Simulation summary

- Ca3Au4Zn7 (P-1), neutral vacant Zn site (next to 4 Au, 4 Ca and 3 Zn), 28-atom supercell, elemental reference states: hybrid DFT (HSE06) (remark: doubtful: it includes the strain energy of another functional's geometry) E_form 0.6 eV
- Y5NiAu4 (P4/mmm), (101) surface, 13.8 Å thick film: DFT (PBEsol) near-Fermi-level density of states (DOS, window half-width ≈ 0.2 eV) 0.707 states/eV per atom
- Bi3Te4 (R-3m), sheet, 2 layers: v2-sregTM (remark: doubtful) near-Fermi-level density of states (DOS, window half-width ≈ 0.2 eV) 0.425 states/eV per atom
- MnFe2Al (I4/mmm), Sn substitutional on Mn, 1 of 8 replaced: DFT (PBEsol) substitution energy 1.0 eV
- ordered Ba0.5Sr0.5ZrO3 (I-42m), (100) surface, 8.7 Å thick film: PBE0@PBE calculated bandgap energy 6.0 eV
- Hf6RuGa2 (P-62m), Pb substituting for Ga, 1 in 6: DFT (r2SCAN) substitution energy 0.7 eV
- ThTlTe2Br (P21/m): PET-OMat-S (machine-learned potential) (remark: without LO-TO splitting) highest-frequency Γ mode without LO–TO splitting 181 cm^-1
- Ag2GaGeTe4 (I-4), neutral vacant Ga site, 32-atom supercell, elemental reference states: r2SCAN+SOC (remark: doubtful: it includes the strain energy of another functional's geometry) E_form 0.1 eV
- YScIn2N4 (P21/m): DFT (PBEsol) formation energy per atom -0.9 eV atom⁻¹
- ordered Zr0.75Hf0.25O2 (Pmm2), N substitutional on O (site 1 of 6), 6.25% N-doped: DFT (r2SCAN) lattice parameter a 3.451 Å, b 7.634 Å, lattice parameter c 5.187 Å, mean distance between the dopant and its 2 nearest neighbours 2.133 Å, relative change in mean atomic volume 1.549 %
- CrCo3 (P4/mmm), Ir substitutional on Co (next to 8 Co and 4 Cr), 1 of 24 replaced: DFT (r2SCAN) (remark: doubtful) near-Fermi-level density of states (DOS, window half-width ≈ 0.4 eV) 0.898 states/eV per atom, spin polarization near the Fermi level -40.10 %, net magnetic moment of the simulation cell (spin only) 39.68 Bohr magnetons, maximum site-projected spin moment 2.535 Bohr magnetons
- K4PbF6 (R-3c), neutral Cu interstitial, supercell of 44 atoms: DFT (PBEsol) net magnetic moment of the simulation cell (spin only) 1 Bohr magnetons, maximum site-projected spin moment 0.253 Bohr magnetons
- ordered K0.5Na0.5HgBr3 (R-3), neutral vacant Br site, 40-atom supercell, elemental reference states: SevenNet-0 (machine-learned potential) E_form 0.8 eV
- CoNiZn2 (Fm-3m), (110) surface, 4.0 Å thick film: BEEF-vdW net magnetization 0.3 μ_B/atom
- ScPt6In (P4/mmm): HSEsol near-Fermi-level density of states (DOS, window half-width ≈ 0.4 eV) 0.473 states/eV per atom
- Sc6Ru5Fe (C2/m), Ni substitutional on Ru (site 1 of 3), 1 of 10 replaced: DFT (PBEsol) near-Fermi-level density of states (DOS, window half-width ≈ 0.4 eV) 0.889 states/eV per atom, spin polarization near the Fermi level -31.84 %, net magnetic moment of the simulation cell (spin only) 3.555 Bohr magnetons, maximum site-projected spin moment 1.735 Bohr magnetons
- Pd6Cu5Ge, film, in (010) orientation,, film thickness ~13 Å, plane indexed on the ordered lattice, Ag replacing the outermost Cu atoms: hybrid DFT (HSE06) (remark: doubtful) near-Fermi-level density of states (DOS, window half-width ≈ 0.2 eV) 0.166 states/eV per atom
- Ta2W4CN5 (P3m1), neutral vacant W site (site 1 of 4), 48-atom supercell, elemental reference states: r2SCAN+D3(BJ)-ATM+SOC E_form 1.0 eV
- Y3ScIn4, (110) film, about 10 Å thick, with Zn for the outermost In: DFT-LDA calculated bandgap energy 0.0 eV
- BaLaCuO4 (I4mm), neutral vacant Cu site, supercell of 35 atoms: DFT (r2SCAN) near-Fermi-level density of states (DOS, window half-width ≈ 0.4 eV) 0.243 states/eV per atom
- CdAl4P4Se (R3m), neutral vacant P site (site 3 of 4), supercell of 40 atoms: DFT-LDA (remark: doubtful: the moment doesn't fit the electron count, so bands are partly filled on this k-mesh) calculated widest band gap in the vicinity of the Fermi level 0.525 eV, calculated energy gap between occupied and unoccupied states 0.000 eV
- PtNi2Cu5 (I4/mmm): DFT (r2SCAN) near-Fermi-level density of states (DOS, window half-width ≈ 0.2 eV) 0.659 states/eV per atom, modulus of rigidity (Hill average) 63.94 GPa, Hill-averaged Young's modulus 172.6 GPa, elastic constant C11 244.7 GPa, elastic constant C12 157.8 GPa, elastic constant C13 173.3 GPa
- MgGa2SiN4 (I-42m), (100) surface, 6.8 Å film: hybrid DFT (HSE06) (remark: doubtful: it includes the strain energy of another functional's geometry) γ_surf 3.5 J m⁻²
- Ta3NbV2C6 (P4mm), Zr substituting for V (site 1 of 2), 1 in 8: DFT (r2SCAN) lattice parameter a 3.119 Å, lattice parameter c 13.17 Å, mean distance between the dopant and its 6 nearest neighbours 2.258 Å, relative change in mean atomic volume 1.440 %